First-principles data

## LiSbTiSnO₆ [R3]
PBE results
ΔHf: -1.97 eV atom⁻¹

## SeS (selenium monosulfide) [P2], neutral selenium monovacancy (next to 2 S), 24-atom host supercell, Se-rich regime
PBE+D3(BJ) results
formation enthalpy: 1.03 eV

## ScSbSe₂Te, two-dimensional (2D) nanosheet
PBE results
remark: doubtful
IP: 6.05 eV

## ZrSnSe4 [P2/m]
PBE+D3(BJ) results
volume: 25.2 Å³ per atom